Calculations on Ru(tmm)(CO)3* -> Ru(CO)3* + tmm* on Ru(10-15) with 11.8 H/nm² precoverage (1.69 nm² cell, tmm: trimethylenemethane) with harmonic transition-state theory on RPBE//rev-vdW-DF2 (remark: a ligand is bound by another atom than usual; may be too fast, as any rise to the separated fragments isn't counted) yield a log10 of the forward rate coefficient in s⁻¹ at 200 °C of 4.8, a log10 of the forward rate coefficient in s⁻¹ at 300 °C of 6.3 and a log10 of the forward rate coefficient in s⁻¹ at 400 °C of 7.4.
Calculations on interstitial oxygen near the interface between amorphous HfO2 and the underlying amorphous In2O3 (5.0 Å into the amorphous In2O3 from interface 2, bonded to 2 In + 1 O at charge +2, bonded to 3 In at charge -2) with HSE (remark: one site in one model; a metastable level; the glass itself may hold the carrier; the defect moves or rebonds away from this site; its depth differs with its charge; this method missed its lab check; includes rebonding) yield a mass-weighted displacement ΔQ between charge states +2 and +1 of 9.2 amu^½ Å.
With PBEsol on r²SCAN geometries, we obtain for a Ca_Ti center in titanium diboride in P6/mmm, No. 191 (remark: not checked against measurements; may not be converged with the cell's size) a Ca impurity formation energy, referenced to bulk Ca and bulk Ti of 4.09 eV.
With r²SCAN, we obtain for cleavage along a (110) plane doped with Cu at Ni sites in nickel monoaluminide in Pm-3m, No. 221 (2.16 Cu per nm² or 1 per 4 primitive cells of the plane, neutral cell, cut between atomic planes 2.02 Å apart, with Ni and Al outermost on both sides) a cohesive stress at a rigid separation of 0.25 Å of 21.4 GPa, a cohesive stress at a rigid separation of 0.45 Å of 26.8 GPa, a cohesive stress at a rigid separation of 0.53 Å of 27.3 GPa, a cohesive stress at a rigid separation of 0.65 Å of 26.5 GPa, a cohesive stress at a rigid separation of 0.9 Å of 22.8 GPa and a cohesive stress at a rigid separation of 1.4 Å of 13.0 GPa.
Calculations on volume diffusion of hydrogen in iridium with RPBE+D4 (remark: the same calculation in r2SCAN missed its lab check) yield a ΔE_m, H interstitial of 0.45 eV.
Calculations on a Si_Hf center in hafnium zirconate in Pc, No. 7 (polar orthorhombic phase, Hf and Zr in alternate (001) planes, charge -1, C1 symmetry) with r²SCAN yield a mean separation of the defect's silicon atom from 3 neighbouring oxygen atoms of 1.688 angstrom and a total magnetic moment (spin contribution) of 1 μ_B.
With rev-vdW-DF2//r²SCAN+rVV10, we obtain for the etch step (*O)3SiF + H2O(g) → (*O)2SiF(OH) + *OH (H2O breaking the Si-O back bond) on α-quartz SiO2(10-10) with 7.6 vicinal silanols per nm² (1.31 nm² cell) (remark: not checked against measurements) an adsorption energy E_ads before reaction (negative = exothermic) of -0.77 eV, an E_rxn (product minus isolated reactants) of -0.29 eV and a reaction energy from separated reactants to product at the most favorable site found of -0.43 eV.
With ωB97M-V/C-PCM//B3LYP-D4, we obtain for H3O⁺-assisted hydrolysis of In(OH)2(H2O)–SbH2 (a cluster mimicking InSb) at the In–Sb bond in water (3 further explicit waters, etchant at 1 mol/L, hydrolysis) (remark: this method missed its lab check; includes the metal's uptake of water; the metal may hold too few waters) a Gibbs free energy of the reactant complex relative to the separated reactants at 25 °C of -62.5 kJ mol⁻¹, a ΔG of INT relative to isolated reactants at 25 °C (bond uncleaved, no new non-water ligand on the metal) of 29.5 kJ mol⁻¹, a Gibbs free energy of TS2 (In–Sb bond cleavage) relative to the separated reactants at 25 °C of 41.4 kJ mol⁻¹ and a ΔG_PC relative to isolated reactants (T = 25 °C) of 16.9 kJ mol⁻¹.
Calculations on the reaction Zr(Me2amd)2* + F* + H(Me2amd)(g) → Zr(Me2amd)3* + HF(g) (Me2amd = N,N'-dimethylacetamidinate) at a top Zr atom (originally bonded to 6 F) on β-phase ZrF4(-111) (1.80 nm² cell) with RPBE//r²SCAN+rVV10 (remark: not checked against measurements) yield a reaction energy of the ligand uptake step of 1.07 eV.
With GGA-PBEsol, we obtain for the band of the in-plane vibration of H bonded to three Mo (the lower in wavenumber of 2 such; one mode per cell) at the reacting site after the step NMe2* → MeN=CH2* + H* (earlier: NMe2 is adsorbed alone) on bare Mo(110) (1.1 nm² cell) (remark: such values missed their lab check in r2SCAN+rVV10; the product may have lower forms) a harmonic frequency of 765 cm^-1.
With r²SCAN+rVV10, we obtain for wurtzite ZnO with Sn on 2.08% of the cation sites and compensating vacancies on 2.08% of the cation sites (stress-free, one quasi-random Zn46SnO48 cell, uniform polarization reversal through the layered hexagonal structure) (remark: this method missed its lab check; real films switch at far lower fields) a homogeneous-switching coercive field from the path's steepest slope, forward of 12.7 MV/cm and an intrinsic coercive field for backward switching, from the steepest slope of the energy path of 12.5 MV/cm.
With HSE06 ΔSCF, we obtain for an added S atom (bonded to 3 Ga at 2.23 to 2.25 Å; 0.6 Å into the GaN from the interface at the N face (000-1) of GaN) at an N dangling bond (backed by three Ga) with S in place of the N (charge 0; 0.6 Å into the GaN from the interface at the N face (000-1) of GaN) in a stack of Al2SiO5-covered GaN(0001) (remark: atoms' shifts narrowly missed their lab check; one small model of the interface) a S 2p3/2 core-level energy below the GaN valence band maximum, with one-point calibration to experiment of 159.96 eV.
With r²SCAN on HSE06 geometries, we obtain for Bi on Ge's site next to S on Ge's site in diamond-cubic Ge in Fd-3m (at the measured lattice, charge 0, spin 1/2, about Cs symmetry, nucleus: Ge with 3 Ge at 2.44 to 2.47 Å and 1 S at 2.67 Å, with the most spin) (remark: this charge is never the stable one; sensitive to the k-mesh) a Voronoi spin population of the atom of 0.346 electrons.
Calculations on the aqueous cleavage of the Si-O bond of SiF3-OSiH3 (a cluster model of SiO2) by H3PO4 (1 further explicit water, etchant at 1 mol/L, associative path) with PBE0-D3(BJ)/SMD//B3LYP-D4 (remark: this method missed its lab check) yield a Gibbs free energy of the reactant complex relative to the separated reactants at 25 °C of 26.1 kJ mol⁻¹, a relative Gibbs energy of intermediate 1 (adduct, 25 °C, separated reactants = 0) of 16.5 kJ mol⁻¹, a G_rel(TS2) at 25 °C (Si–O bond making, isolated reactants = 0) of 48.3 kJ mol⁻¹, a relative Gibbs energy of the adduct INT2 (25 °C, separated reactants as zero) of 40.5 kJ mol⁻¹, an Int3 adduct free energy vs. free reactants (25 °C) of 43.1 kJ mol⁻¹ and a relative Gibbs energy of TS4 (hydrogen transfer, 25 °C, separated reactants taken as zero) of 49.5 kJ mol⁻¹.
Calculations on the transition state of chlorine in-diffusion at the Al–Ru-terminated RuAl(110) surface (1.3 Cl atoms/nm², between its most stable site on the surface and that 2.15 to 4.3 Å deep) with rev-vdW-DF2 (remark: the saddle leads to a state with a displaced host atom) yield a maximal displacement magnitude among host atoms of 2.04 angstrom and a host strain energy E_strain of 4.21 eV.
Calculations on an O atom (bonded to 3 In and 1 Ga; 3.52 Å from the defect) at an O vacancy holding one H (charge +1; as H on metal; the missing O was bonded to 3 In and 1 Ga; nearest metals Ga at 1.9 Å, In at 2.3 Å, In at 2.6 Å, In at 2.7 Å and Ga at 3.6 Å) in amorphous In-Ga mixed oxide with a molar In-to-Ga ratio of 1:1 with r²SCAN (remark: such values missed their lab check; a learned potential made the glass) yield an electric quadrupole coupling constant C_Q of the O-17 nucleus of 2.11 MHz and a quadrupolar asymmetry of 0.89.
Calculations on the reaction Ga-O + HCl → Ga-Cl + H-O of one molecule with one Ga-O bond in amorphous InGaZnO4 (lowest found in a search over such bonds) with r²SCAN+rVV10 (remark: this method missed its lab check on reaction energies; a learned potential made the glass; the search is unsure in glasses with a metal; includes a lasting rearrangement of the glass) yield a product-state energy with the free molecule plus empty glass as the zero of energy (negative = more stable) of -1.11 eV.
With optB88-vdW//rev-vdW-DF2, we obtain for the elementary step AlCl2(ads) + CuCl(ads) → AlCl3(ads) + Cu(ads) on η2-CuAl(001) (Al/Cu termination, axes b < c < a) (remark: the same calculation in rev-vdW-DF2 missed its lab check; the saddle is only one stage's, and another may be higher; DFT didn't follow the whole path) an energy barrier measured from the isolated adsorbed reactants of 0.19 eV.
Calculations on an O dangling bond (backed by one Al) with Cl in place of the O near the interface of amorphous Al2O3 on monolayer MoS2 (0.3 Å into the amorphous Al2O3 from interface 2) with r²SCAN+rVV10 (remark: one site in one model; shallow levels aren't counted; includes a wider rearrangement of the stack) yield a thermodynamically stable charge state over the entire 1L-MoS2 band gap of 0.00 e.
With r²SCAN+rVV10, we obtain for the reaction B-C + HBr → B-Br + H-C of one molecule with one B-C bond in a-SiBCN containing 8 at.% H (Si28B24N54C8H10 cell) (at one 1.61 Å bond picked for a low transition state and for a low product, with the attacked B bonded to 2 N and 1 C, and the leaving C to 4 B at angles of 109°, 111° and 118° to the bond, in the product) (remark: the glass is a bond-switching model) a distance of the departing carbon atom from the attacked boron atom of 2.98 angstrom, a B–Br distance (attacked atom to the molecule's Br) of 2.03 angstrom, a distance d(Br–H) between the molecule's Br and the H being transferred of 3.19 angstrom and a C···H distance (leaving atom to transferred atom) of 1.08 angstrom.
With PBE0-D3(BJ)//ωB97X-D3(BJ), we obtain for the gas-phase abstraction Pt(CH3)2(cod) + NH2 → Pt(cyclo[CH2CH2CHCHCH2CHCHCH])(CH3)2 + NH3 (cod: 1,5-cyclooctadiene) (remark: the same calculation in ωB97M-V missed its lab check on transition metals' reaction enthalpies) an enthalpy of reaction at 298 K of -76.5 kJ mol⁻¹.
Calculations on a Zr_Al-O_N pair in wurtzite aluminium nitride (charge +1, spin 1/2, about Cs symmetry, nucleus: Al with 4 N at 1.86 to 1.90 Å, 3.19 Å from the atom with the most spin, mean of 2 alike) with PBEsol on HSE06 geometries (remark: the isotropic part lacks core polarization) yield an isotropic hyperfine parameter a for ²⁷Al of 15.5 MHz and a ²⁷Al dipolar hyperfine coupling b (A_∥ = a_iso + 2b) of 1.20 MHz.
With DD-r²SCAN, we obtain for a Ti_Si-Be_Si pair in 4H-carborundum in P6_3mc, No. 186 (on the hexagonal site of Si and the quasi-cubic site of Si, net spin 1 μB at charge -1 and 0 μB at charge -2) (remark: such values missed their lab check) a vertical optical emission energy, conduction band to defect, charge -1 before capture of 1.50 eV, a vertical defect-to-conduction-band transition energy, initial charge -2 of 2.71 eV, a vertical emission energy for radiative hole capture at charge state -2 of 0.79 eV and a vertical absorption energy for exciting a valence band electron to the defect at charge -1 of 2.00 eV.
With r²SCAN+rVV10, we obtain for the reaction O-Zr(C5H5)(NMe2)2* + H2O → O-Zr(C5H5)(NMe2)(OH)* + HNMe2 (co-reactant's ligand exchange; following O-H* + ZrCp(NMe2)3 → O-Zr(C5H5)(NMe2)2* + HNMe2; the grafted Zr is bonded to one O and one OH of the surface) on a-HfO2 surface with an areal OH density of 6.7 × 10¹⁴ cm⁻² (1.19 nm² cell) (remark: not checked against measurements; one patch of a glass that a learned potential made) an adsorption energy E_ads of the reactant (negative = exothermic) of -0.91 eV, a reaction energy after byproduct desorption, relative to the separated reactants of -0.44 eV, an energy of the separated products relative to the separated reactants for the best site identified of -0.92 eV, a ΔE (separated reactants → adsorbed products, before desorption) of -0.64 eV and a ΔE_des (gaseous product) of 0.20 eV.